melt-quenched amorphous InGaZnO4 (quench rate 270 K/ps), In atom (neighbours O at 2.12, 2.14, 2.16, 2.19, 2.27 and 2.34 Å; nearest metal Zn at 2.89 Å; 4.63 Å from the defect) at an O vacancy holding one H (charge 0; as H on metal; the missing O was bonded to 1 In, 1 Ga and 1 Zn; nearest metals Zn at 1.7 Å, In at 2.1 Å, Ga at 2.5 Å, Zn at 3.2 Å and Zn at 3.5 Å) by HSE06 on r2SCAN geometries (remark: a learned potential made the glass; this form is never the stable one in HSE06) -> integrated s spin density within the atom's PAW sphere 0.002 electrons, p-orbital spin population in the atom's PAW sphere 0.000 electrons, d-orbital spin population in the atom's PAW sphere 0.000 electrons